MACE-MPA-0 (machine-learned potential) gives BiSi2TaO8 (space group I-4m2) a ΔE$_{f}$ of -2.53 eV/atom.
revPBE gives Sn$_{2}$CGe (space group P$\bar{4}$m2, No. 115) a ΔE$_{f}$ of 0.64 eV/atom.
vdW-DF-cx gives B$_{4}$PAs$_{2}$Sb (space group R3m, No. 160) a ΔE$_{f}$ of 0.04 eV/atom.
SevenNet-l3i5 (machine-learned potential) predicts that delta-ZrH2 (space group Fm-3m) has a ΔE$_{f}$ of -0.53 eV/atom. In the lab, ZrH2 (I4/mmm) shows a formation enthalpy of -40.4 kcal/mol, or -0.584 eV/atom (single crystal, 298.15 K).
DFT-PBEsol gives Nb$_{2}$TaK$_{3}$O$_{9}$ (space group Cm, No. 8) a ΔE$_{f}$ of -2.68 eV/atom.
rev-vdW-DF2 gives Ge2Sc2Te5 (space group R3m) a ΔE$_{f}$ of -0.70 eV/atom.
DFT-PBEsol gives Sr2TiRuO6 (space group I4/m) (remark: doubtful: it includes the strain energy of another functional's geometry) a ΔE$_{f}$ of -2.59 eV/atom.
DFT-PBEsol predicts that Nb3IrSi4 (space group Pm) has a ΔE$_{f}$ of -0.52 eV/atom.
DFT (LDA) gives TiNbRu4 (space group F-43m) (remark: doubtful) a ΔE$_{f}$ of -0.07 eV/atom.
PET-OMat-S (machine-learned potential) gives Ta2NbC3 (space group P-3m1) a ΔE$_{f}$ of -0.60 eV/atom.
PBE+D3(BJ) gives Zr$_{5}$AsPTe$_{4}$ (space group R3m, No. 160) a ΔE$_{f}$ of -1.12 eV/atom.
DFT-PBE gives Ni$_{3}$Co$_{6}$V$_{2}$Ti (space group R$\bar{3}$m, No. 166) a ΔE$_{f}$ of -0.25 eV/atom.
DFT-PBE gives Ge3Sn (space group P2/m) a ΔE$_{f}$ of 0.06 eV/atom.
DFT-PBE gives ZnSiN$_{2}$ (space group P3m1, No. 156) (remark: doubtful) a ΔE$_{f}$ of -0.45 eV/atom.
DFT-PBE predicts that SnGeSe4 (space group Cmmm) has a ΔE$_{f}$ of -0.02 eV/atom.
PBE+D3(BJ) predicts that SnInAg (space group F$\bar{4}$3m, No. 216) has a ΔE$_{f}$ of 0.13 eV/atom.